Q: What does DFT-LDA give for a neutral Al vacancy in Zr3PdNiCuAl3 (space group P-6) (27-atom cell)?
A: The density of states N(E) averaged over approximately E_F ± 0.4 eV is 0.731 states/eV per atom.